AgAuInBSe4 (#82) by SCAN+rVV10 => ΔHf -0.20 eV per atom
SrTa2O6 (strontium metatantalate) (#162) by LDA (remark: doubtful: it includes the strain energy of another functional's geometry) => ΔHf -3.35 eV per atom
AgCd2AlS4 (#121) by LDA => ΔHf -0.76 eV per atom
NiV2Se4 (C2/m) by PBEsol => ΔHf -0.66 eV per atom